When the (110) facet of SrMoF₆ in Fm-3m, #225 (9.2 Å film) is calculated with DFT-HSE06, the largest atomic spin magnetic moment is 1.381 μ_B. We ran DFT-HSE06 on the (110) facet of Sc₃Te₂Se₂ in C2/m, #12 (3.7 Å film) and found that its work function is 4.15 eV. When a neutral vacancy on the As sublattice (V_As) (site 4 of 5) in In₄Ga₂PAs₅ in Pmm2, #25 (24-atom cell, from the pure elements) is calculated with DFT-PBEsol, the E_form is 2.04 eV. We ran DFT-PBEsol on an In-on-Mo substitution (In_Mo) in W₂MoAl₃N₆ in P3m1, #156 (1 in 4) and found that its ΔE_sub is 2.84 eV. When KNaCu₂Te₂ in P-3m1, #164 is calculated with DFT-r2SCAN, the theoretical largest spacing between adjacent energy levels near the Fermi level is 1.091 eV and the theoretical HOMO-LUMO energy gap ΔE_HL is 1.091 eV. We ran DFT-PBEsol on Ir3Co4Pt in P4mm and found that its lowest zone-centre optic mode frequency (negative when imaginary) is 65.27 cm⁻¹. We ran DFT-r2SCAN on Ni₅In₂Sn in Cmmm, #65 (remark: doubtful: the average over energy may be far from the value at the Fermi level itself, and can even change the other way) and found that its DOS within ~0.4 eV of E_F is 0.602 states/eV per atom. When a neutral vacancy on the Pd sublattice (V_Pd) (site 3 of 3) in Pt₄Pd₅In₄ in P-1, #2 (26-atom cell) is calculated with DFT-PBEsol, the DOS within ~0.4 eV of E_F is 0.443 states/eV per atom. We ran r2SCAN+D3(BJ)-ATM on neutral antisite Pd on the In sublattice (Pd_In) in Ti₂Pd₂InSb in Fdd2, #43 (24-atom cell, from the pure elements) (remark: doubtful: it includes the strain energy of another functional's geometry) and found that its E_form is 1.89 eV. We ran DFT-PBEsol on a neutral vacancy on the Zr sublattice (V_Zr) (site 2 of 5) in Zr₁₂AgAl₃ in P4/mmm, #123 (32-atom cell) and found that its DOS within ~0.4 eV of E_F is 0.934 states/eV per atom. We ran DFT-r2SCAN on ZnVO3 in P-1 (remark: doubtful) and found that its hole conductivity effective mass (directional harmonic mean) is 5.843 m₀. When Pt₃Ag₅ in Cmmm, #65 is calculated with EAM (force field), the G_VRH is 43.58 GPa, the VRH Young's modulus is 118.9 GPa, the Hill-averaged Poisson ratio is 0.365, the longitudinal sound speed in the polycrystalline material is 3.702 km s⁻¹, the S-wave velocity of the polycrystalline material is 1.709 km s⁻¹ and the Debye temperature from elastic constants is 229.2 K. When ZnGeO₃ in Pnma, #62 is calculated with HSEsol, the theoretical E_g (direct) is 3.945 eV. When the (11-20) facet of Ti₄GaC₂Se in P-6m2, #187 (6.3 Å film) is calculated with DFT-HSE06 (remark: doubtful: it includes the strain energy of another functional's geometry), the γ_surf is 2.21 J/m². We ran DFT-r2SCAN on the (010) facet of Zr₂IrP in P2₁/m, #11 (7.6 Å film) and found that its DOS within ~0.2 eV of E_F is 0.660 states/eV per atom. We ran DFT-HSE06 on the (100) surface of BaPt2Al2 in P4/nmm (6.6 Å film) and found that its theoretical E_g is 0.00 eV. We ran DFT (LDA) on Sc4Sn2S7N in Fmm2 (close pair) (remark: doubtful: the average over energy may be far from the value at the Fermi level itself, and can even change the other way) and found that its DOS within ~0.4 eV of E_F is 0.294 states/eV per atom. When the (110) facet of Ir₅CoAl₄ in P4/mmm, #123 (4.2 Å film) is calculated with DFT-HSE06 (remark: doubtful), the work function is 4.94 eV. We ran BLYP on a neutral Al vacancy in Zn2CrAl3O8 in R-3m (28-atom cell) and found that its total magnetic moment per cell is 3 μ_B and its largest atomic spin magnetic moment is 1.607 μ_B. We ran rVV10 on Al₂B₅N₅As₂ in R3m, #160 and found that its ΔE_f is -0.41 eV per atom. We ran MACE-MPA-0 (machine-learned potential) on Rb2LiLuCl6 in Fm-3m and found that its G_VRH is 7.72 GPa, its VRH Young's modulus is 20.53 GPa, its elastic constant C11 is 26.79 GPa, its elastic constant C12 is 16.60 GPa, its elastic constant C44 is 10.20 GPa and its Hill-averaged Poisson ratio is 0.329. When the (010) surface of ZnSe in Pmmn (18.4 Å film) is calculated with DFT-PBEsol, the γ_surf is 0.22 J/m². As measured, ZnSe (F-43m) has a surface energy of 0.6 J/m² ((110) face, fracture energy, fracture experiments). When fluorite-type BaF₂ is calculated with DFT-r2SCAN, the longitudinal sound speed in the polycrystalline material is 4.409 km s⁻¹, the S-wave velocity of the polycrystalline material is 2.287 km s⁻¹ and the Debye temperature from elastic constants is 281.6 K. In experiments on it, the longitudinal speed of sound is 4.35 km/s (fluorite, polycrystal), the transverse speed of sound is 2.284 km/s (fluorite, 298 K, Hill average, pulse superposition) and the Debye temperature is 282 K (cubic). We ran DFT-PBEsol on a neutral vacancy on the O sublattice (V_O) (next to 2 Hf and 1 Ti) in TiHf₂NbO₈ in Cmmm, #65 (24-atom cell) and found that its DOS within ~0.4 eV of E_F is 0.455 states/eV per atom, its spin polarisation of the electronic states near the Fermi level is 36.96 %, its total magnetic moment per cell is 1.919 μ_B and its largest atomic spin magnetic moment is 0.468 μ_B.